Q: What does Boltzmann equation in r2SCAN give for ScSbO4 [P21/c, #14]?
A: The coherence fraction κC/(κP + κC) at 300 K from r2SCAN BTE calculations is 1.51 %, the κph anisotropy ratio (max/min, 300 K, r2SCAN-BTE) is 1.20, the minimum principal component of κph(300 K) from the BTE at the r²SCAN level is 20.43 W/mK, the average relative linewidth ⟨Γ/ω⟩ at 300 K from the r2SCAN phonon Boltzmann equation is 1.06 % and the average κL (r2SCAN, 300 K) is 21.8 W/mK.

Task: estimate the r2SCAN result for the Te2Se(102) surface [P2/c, #13].
Answer: γ_surf 0.1 J/m^2